Calculated properties

Compound; Case; Theory; Remark; Result
amorphous In-Zn mixed oxide with a molar In-to-Zn ratio of 1:5; "O atom (bonded to 4 Zn; 3.18 Å from the defect) at an O vacancy holding two H (charge +2; as one H on metal and a hydroxyl; the missing O was bonded to 2 In and 2 Zn; nearest metals Zn at 1.9 Å, Zn at 1.9 Å, In at 2.6 Å, In at 2.9 Å and Zn at 3.3 Å)"; HSE06 on r2SCAN geometries; "such values missed their lab check; a learned potential made the glass"; NQCC C_Q for ¹⁷O -1.79 MHz
amorphous InGaZnO_x (In/Ga/Zn molar ratio 3/1/2); "O atom (bonded to 3 In and 1 Zn; 2.77 Å from the defect) at an O vacancy (charge +2; the missing O was bonded to 4 In; nearest metals In at 2.3 Å, In at 2.4 Å, In at 2.5 Å, In at 2.6 Å and Ga at 3.5 Å)"; LAK on r2SCAN geometries; "such values missed their lab check; a learned potential made the glass"; NQCC C_Q for ¹⁷O 3.36 MHz
amorphous Ga-Zn mixed oxide with a molar Ga-to-Zn ratio of 1:2; "O atom (bonded to 2 Ga and 1 Zn; 3.76 Å from the defect) at interstitial H (charge -1; as a hydroxyl; nearest metals Ga at 2.3 Å, Ga at 2.5 Å, Ga at 2.5 Å, Zn at 3.0 Å and Zn at 3.5 Å)"; r2SCAN meta-GGA; "such values missed their lab check; a learned potential made the glass; metals trap two of the electrons, and in HSE06 such forms are almost never as stable as charge +1"; "NQCC C_Q for ¹⁷O 5.03 MHz; electric-field-gradient (EFG) asymmetry η 0.20"
amorphous InGaZnO_x (In/Ga/Zn molar ratio 2/1/3); "O atom (bonded to 1 In, 1 Ga and 2 Zn; 3.95 Å from the defect) at an O vacancy (charge +2; the missing O was bonded to 3 In and 1 Zn; nearest metals In at 2.1 Å, In at 2.4 Å, In at 2.7 Å, Zn at 2.8 Å and Zn at 3.4 Å)"; HSE06 on r2SCAN geometries; "such values missed their lab check; a learned potential made the glass; includes a lasting rearrangement of the glass"; NQCC C_Q for ¹⁷O 1.84 MHz
amorphous Ga-Zn mixed oxide with a molar Ga-to-Zn ratio of 1:5; "O atom (bonded to 4 Zn; 3.43 Å from the defect) at interstitial H (charge +1; as a hydroxyl; nearest metals Zn at 2.4 Å, Zn at 2.4 Å, Zn at 2.5 Å, Zn at 2.5 Å and Zn at 2.7 Å)"; LAK on r2SCAN geometries; "such values missed their lab check; a learned potential made the glass"; NQCC C_Q for ¹⁷O -2.57 MHz
amorphous InGaZnO_x (In/Ga/Zn molar ratio 10/1/1); O atom (bonded to 2 In and 1 Zn at 1.99 to 2.08 Å), defect-free, melt-quenched sample 5; LAK on r2SCAN geometries; "such values missed their lab check; a learned potential made the glass"; NQCC C_Q for ¹⁷O 4.37 MHz
amorphous In-Ga mixed oxide with a molar In-to-Ga ratio of 2:1; "O atom (bonded to 3 In and 1 Ga; 3.44 Å from the defect) at interstitial H (charge -1; as H on metal; nearest metals In at 2.0 Å, In at 2.0 Å, Ga at 3.0 Å, Ga at 3.2 Å and In at 3.5 Å)"; HSE06 on r2SCAN geometries; "such values missed their lab check; a learned potential made the glass; usually not the lowest form at this charge; includes a lasting rearrangement of the glass"; NQCC C_Q for ¹⁷O -3.81 MHz
amorphous InGaZnO_x (In/Ga/Zn molar ratio 1/1/2); "O atom (bonded to 2 In, 1 Ga and 1 Zn; 3.75 Å from the defect) at interstitial H (charge -1; as a hydroxyl; nearest metals Zn at 2.4 Å, Zn at 2.4 Å, Zn at 2.5 Å, Zn at 2.8 Å and In at 2.9 Å)"; HSE06 on r2SCAN geometries; "such values missed their lab check; a learned potential made the glass; it may ionize in a larger cell; metals trap two of the electrons, and in HSE06 such forms are almost never as stable as charge +1; includes a lasting rearrangement of the glass"; NQCC C_Q for ¹⁷O 2.95 MHz
amorphous In-Ga oxide (In:Ga = 1:5); O atom (bonded to 3 Ga at 1.86 to 1.91 Å), defect-free, quenched sample 3; LAK on r2SCAN geometries; "such values missed their lab check; a learned potential made the glass"; NQCC C_Q for ¹⁷O 6.40 MHz
amorphous In-Zn mixed oxide with a molar In-to-Zn ratio of 2:1; "O atom (bonded to 2 In and 2 Zn; 3.41 Å from the defect) at an O vacancy (charge 0; the missing O was bonded to 3 In and 1 Zn; nearest metals In at 2.0 Å, In at 2.1 Å, In at 2.5 Å, Zn at 2.8 Å and In at 3.0 Å)"; r2SCAN meta-GGA; "such values missed their lab check; a learned potential made the glass; it may ionize in a larger cell; the sign means little, as η is near 1"; "NQCC C_Q for ¹⁷O -2.45 MHz; electric-field-gradient (EFG) asymmetry η 0.90"
amorphous Ga-Zn mixed oxide with a molar Ga-to-Zn ratio of 1:1; "O atom (bonded to 3 Ga; 2.76 Å from the defect) at interstitial H (charge +1; as a hydroxyl; nearest metals Zn at 2.4 Å, Ga at 2.4 Å, Zn at 2.4 Å, Ga at 2.6 Å and Zn at 3.0 Å)"; HSE06 on r2SCAN geometries; "such values missed their lab check; a learned potential made the glass"; NQCC C_Q for ¹⁷O 6.25 MHz
amorphous In-Zn mixed oxide with a molar In-to-Zn ratio of 5:1; "O atom (bonded to 4 In; 3.40 Å from the defect) at two interstitial H from a split H2 (charge 0; as one H on metal and a hydroxyl; the metals nearest to either H are In at 1.8 Å, Zn at 2.3 Å, In at 2.6 Å, In at 2.8 Å and In at 3.2 Å)"; LAK on r2SCAN geometries; "such values missed their lab check; a learned potential made the glass"; NQCC C_Q for ¹⁷O 2.49 MHz
amorphous Ga-Zn mixed oxide with a molar Ga-to-Zn ratio of 5:1; "O atom (bonded to 2 Ga and 1 Zn; 3.82 Å from the defect) at interstitial H (charge +1; as a hydroxyl; nearest metals Ga at 2.5 Å, Ga at 2.5 Å, Ga at 2.8 Å, Zn at 3.1 Å and Zn at 3.3 Å)"; HSE06 on r2SCAN geometries; "such values missed their lab check; a learned potential made the glass"; NQCC C_Q for ¹⁷O 3.82 MHz
amorphous InGaZnO_x (In/Ga/Zn molar ratio 3/2/1); "O atom (bonded to 1 In, 1 Ga and 1 Zn; 3.06 Å from the defect) at an O vacancy (charge +2; the missing O was bonded to 1 In, 1 Ga and 1 Zn; nearest metals In at 2.2 Å, Ga at 2.5 Å, Zn at 2.7 Å, Zn at 2.7 Å and In at 3.5 Å)"; HSE06 on r2SCAN geometries; "such values missed their lab check; a learned potential made the glass"; NQCC C_Q for ¹⁷O 5.92 MHz
low-density a-InGaZnO4 (ρ = 4.75 g/cm³); "O atom (bonded to 2 Ga and 1 Zn; 3.63 Å from the defect) at an O vacancy holding two H (charge 0; as two H on metals; the missing O was bonded to 2 In, 1 Ga and 1 Zn; nearest metals In at 2.0 Å, Ga at 2.3 Å, Zn at 2.6 Å, In at 2.6 Å and Zn at 3.5 Å)"; r2SCAN meta-GGA; "such values missed their lab check; a learned potential made the glass; includes a lasting rearrangement of the glass"; "NQCC C_Q for ¹⁷O 5.20 MHz; electric-field-gradient (EFG) asymmetry η 0.77"
amorphous InGaZnO_x (In/Ga/Zn molar ratio 1/4/1); "O atom (bonded to 1 In and 2 Ga; 3.62 Å from the defect) at interstitial H (charge -1; as H on metal; nearest metals Zn at 1.8 Å, In at 1.9 Å, Ga at 2.9 Å, Zn at 2.9 Å and In at 3.1 Å)"; r2SCAN meta-GGA; "such values missed their lab check; a learned potential made the glass; usually not the lowest form at this charge"; "NQCC C_Q for ¹⁷O 4.57 MHz; electric-field-gradient (EFG) asymmetry η 0.67"